Calculations on Pt migration by the interstitial mechanism in IrSi (space group Pnma) (axes b < a < c) with r2SCAN yield a Bader charge of Pt in the lowest-energy configuration of -0.76 e, a magnetic moment of Pt in the lowest-energy state of 0 μ_B, a defect relaxation volume in the ground state of 20.6 Å3, a shortest Pt-Si distance in the lowest-energy state of 2.43 Å and a shortest Pt-Ir distance in the lowest-energy state of 2.77 Å. Calculations on a single interstitial Pt atom in a-Si₃N₄ (q = 0, cell-to-cell mean) with r2SCAN (remark: a learned potential made the glass) yield a Bader charge of Pt at the migration saddle point of -0.44 e, a net spin moment at the migration saddle point of 0.0 μ_B, a minimum Pt–neighbour separation at the saddle point of the migration path of 2.08 Å and a strain energy of the glass at the transition state of migration of 2.50 eV.